First-principles data

At the r²SCAN level, Na2HgSnS2Te2 [Fmm2] (+1.5% strain along [001], no Poisson relaxation) shows a computed min. direct gap of 0.469 eV.
At the B3LYP level, PrSCl [P4/nmm] (+2.4% shear strain between [110] and [001]) shows a computed E_gap of 2.2 eV.
At the GGA-PBEsol level, Sr4BiBr5 [C2/m] (remark: without LO-TO splitting) shows a highest phonon wavenumber at q = 0 (without LO–TO splitting) of 150 1/cm.
At the r²SCAN level, Mo15Sn2Se19 [R-3c] (-2% (0001) biaxial strain) (remark: without LO-TO splitting) shows a highest phonon wavenumber at q = 0 (without LO–TO splitting) of 312 1/cm.
According to DFT-LDA, Mo2Ni2Ge3Si [Pm] has an atomic volume of 14 A^3/atom.
At the GGA-PBEsol level, Mg2HgZnS4 [P3m1] (remark: doubtful) shows an average electronic part of the relative permittivity of 5.722 and a static refractive index n(0) averaged over directions of 2.392.
According to DFT-LDA, KAlSeTe [P21] has a mh* (harmonic average over directions) of 1.360 m0.
At the r²SCAN level, chalcopyrite CuBSe2 [I-42d] (-4.5% biaxial strain in the (001) plane, other dimensions held) shows a median optical excitation energy of 5.276 eV, a strain energy per atom of 54.16 meV atom⁻¹ and a mean in-plane stress (negative in compression) of -12.57 GPa.
According to PBEsol+U, K2PbMo2O8 [R-3m] (on the lattice of Tl2PbMo2O8) has a computed min. direct gap of 3.644 eV.
At the r2SCAN+rVV10 level, HgSnSeTe [P63mc] shows a computed E_gap of 0.4 eV.
According to r²SCAN, MgScAg2 [P4/mmm] (in the unit cell of MgYAg2) has a Debye temperature from elastic wave velocities of 246.2 K.
At the r2SCAN+D3(BJ)+SOC level, stannite-type Cu2HgGeS4 (uniaxial strain ∥ [100]: -1%) shows a strain energy per atom of 0.303 meV atom⁻¹ and a σ (uniaxial, tension positive) of -0.494 GPa.
At the r²SCAN level, Mg3MnO4 [Pmmm] shows a mh* (harmonic average over directions) of 2.130 m0, a shear modulus (VRH average) of 110.0 GPa, a Young's modulus E in the Hill approximation of 270.2 GPa, a largest local magnetic moment (spin contribution) of 4.292 Bohr magnetons, an orbital contribution to the magnetic moment of the most magnetic element of 0.002 Bohr magnetons and a Poisson's ratio (Hill) of 0.228.
At the DFT-LDA level, K4Ta3NbO12 [Im-3m] (remark: doubtful: it includes the strain energy of another functional's geometry) shows a formation enthalpy of -3.0 eV/atom.
According to r²SCAN, Hg2Zn5S7 [R3m] has an effective mass of electrons of 0.17 m0.
According to TM, C14H16N2S6 [P-1] (pressurized to 4 GPa) has an effective mass of electrons of 1.44 m0.